DFT results

r²SCAN predicts that In₄Sn₃O₁₂ (310) (#1) (outermost layer SnO₃, subsurface In₃Sn₂O₆ and, on the other side, outermost layer InO₃, subsurface In₃Sn₂O₆) has a mean specific surface energy of 1.42 J m-2, an occupied surface-state energy referenced to the valence band top of 0.73 eV and an average isotropic surface stress (positive = tensile) of 1.9 N/m. r²SCAN predicts that the (100) surface of Ca3Au2Ga4 (C2/m) (ending in Ga over Ga and, on the other side, ending in Ca over Au) has a mean specific surface energy of 0.90 J m-2 and an average isotropic surface stress (positive = tensile) of -0.3 N/m. r²SCAN gives BaCe₂FeS₅ (001) (#140) (outermost layer half a layer of S, subsurface Ce₂S and, on the other side, outermost layer half a layer of S, subsurface BaFe) a mean specific surface energy of 0.72 J m-2 and an average isotropic surface stress (positive = tensile) of -0.2 N/m. r²SCAN gives Ti₂CN (101̄1) (#166) (outermost layer N, subsurface Ti and, on the other side, outermost layer Ti, subsurface C) a mean specific surface energy of 3.16 J m-2 and an average isotropic surface stress (positive = tensile) of -0.3 N/m. r²SCAN gives Cd₂BeO₃ (100) (#36) (outermost layer BeO, subsurface O and, on the other side, outermost layer O, subsurface Cd) a mean specific surface energy of 0.98 J m-2 and an average isotropic surface stress (positive = tensile) of -0.2 N/m. r²SCAN gives the (001) surface of Ca2Sn3O8 (C2/m) (ending in O over O and 2 Sn and, on the other side, ending in Ca over 2 O) a mean specific surface energy of 1.25 J m-2, an occupied surface-state energy referenced to the valence band top of 0.70 eV, an energy separation of unfilled surface states below the conduction-band bottom of 0.30 eV and an average isotropic surface stress (positive = tensile) of 0.8 N/m. r²SCAN gives L12 Pt₃In (110) (outermost layer PtIn, subsurface 2 Pt and, on the other side, outermost layer 2 Pt, subsurface PtIn) a mean specific surface energy of 1.72 J m-2 and an average isotropic surface stress (positive = tensile) of 1.1 N/m. r²SCAN gives ordered W₀.₅Mo₂.₅Al (100) (#115) (outermost layer Mo, subsurface WMoAl and, on the other side, outermost layer Mo₂Al, subsurface Mo) a mean specific surface energy of 3.00 J m-2 and an average isotropic surface stress (positive = tensile) of 2.6 N/m.